Computed values

Q: What does GGA-PBEsol give for AgBrCl3Ga (P1, #1) ([100] axis strained uniaxially by -2%)?
A: The lowest ω_opt(Γ) (< 0 if imaginary) is 25.73 cm-1.

Task: estimate the HSE result for ordered Mg0.4Cd0.2Zn0.4Se (I-4m2, #119).
Answer: lowest ω_opt(Γ) (< 0 if imaginary) 39.88 cm-1

Task: estimate the r²SCAN result for the Ni-Ru compound Ni2Ru3 (R-3m, #166) (in the Ni2Cu3 lattice).
Answer: lowest ω_opt(Γ) (< 0 if imaginary) 97.91 cm-1

Q: What does r²SCAN give for the sodium zinc fluoride Na3ZnF6 (R3, #146) (in the Na3HgF6 lattice)?
A: The lowest ω_opt(Γ) (< 0 if imaginary) is 106.3 cm-1.

Task: estimate the GGA-PBEsol result for HfPtNiGa (P-6m2).
Answer: lowest ω_opt(Γ) (< 0 if imaginary) 79.12 cm-1, 300 K lattice-scattering resistivity in the basal plane 18.29 μΩ-cm, c-axis resistivity due to electron-phonon scattering at 300 K 44.17 μΩ-cm, λ_e-ph 0.377 and conduction-electron mean free path at 300 K 6.279 nm

Q: What does r²SCAN give for the molybdenum zirconium nitride Mo4ZrN4 (I4/m, #87)?
A: The lowest ω_opt(Γ) (< 0 if imaginary) is -72.22 cm-1.

Task: estimate the GGA-PBEsol result for ordered Sn0.375Si0.125Ge0.5 (Cm, #8) ([001] axis strained uniaxially by -1.5%).
Answer: lowest ω_opt(Γ) (< 0 if imaginary) 27.96 cm-1

Task: estimate the r²SCAN+D4 result for BeCu2S4Si (I-42m, #121) (+2% isotropic strain within the (100) plane).
Answer: lowest ω_opt(Γ) (< 0 if imaginary) 108.5 cm-1, mean electronic dielectric constant ε_∞ 6.594 and long-wavelength index of refraction (isotropic average) 2.568

Task: estimate the GGA-PBEsol result for epsilon-titanium monoxide.
Answer: lowest ω_opt(Γ) (< 0 if imaginary) 253.5 cm-1

Q: What does SevenNet-l3i5 (machine-learned potential) give for AsBiK4Na2 (P-6m2, #187)?
A: The lowest ω_opt(Γ) (< 0 if imaginary) is 37.28 cm-1.

Q: What does GGA-PBEsol give for ordered Mg0.25Zn0.75O (P-43m, #215) (P = 2 GPa)?
A: The lowest ω_opt(Γ) (< 0 if imaginary) is 124.1 cm-1, the isotropic average of the lattice thermal conductivity tensor at 300 K is 33.03 W/m-K and the mean phonon thermal conductivity κ_ph at 300 K, excluding phonon-isotope scattering is 36.34 W/m-K.

Q: What does PET-OMAD-S (machine-learned potential) give for AgPS (Pnma, #62) (+2.4% isotropic strain within the (001) plane)?
A: The lowest ω_opt(Γ) (< 0 if imaginary) is 22.44 cm-1.